| Crystal | Case | Theory | log10 of the reaction probability per gas-surface collision at 300 °C |
|---|---|---|---|
| reaction Al(acac)Cl2* → Al(acac)Cl* + Cl* on Al-terminated θ-CuAl2(001) | acac: acetylacetonate | harmonic transition-state theory on RPBE//rev-vdW-DF2 | -5.4 |